Calculated properties

crystal, space group, method, remark, formation energy from the elements [eV per atom]
Al3GaO8Zn2, No. 8, PBEsol+D3(BJ), doubtful: it includes the strain energy of another functional's geometry, -2.36
ordered Cd0.5Hg0.5S, No. 156, PET-OMat-S (machine-learned potential), -, -0.38
HfNbSi2, No. 166, r²SCAN, -, -0.42
Sr2ScNbO6, Amm2, revPBE, doubtful: it includes the strain energy of another functional's geometry, -2.90